When the neutral point defect V_Li (4-fold site) in tetragonal LiH2N (32-atom supercell, referenced to the pure elements) is calculated with r²SCAN+D3(BJ) (remark: doubtful: it includes the strain energy of another functional's geometry), the E_form is 4.0 eV.
When monoclinic AgAu3Hg4Te4I4 in Pm, No. 6 is calculated with r2SCAN meta-GGA (remark: doubtful: it includes the strain energy of another functional's geometry), the AgHgTeI–AuHgTeI mixing energy (Pmma endmembers as reference) is 5.544 meV per atom.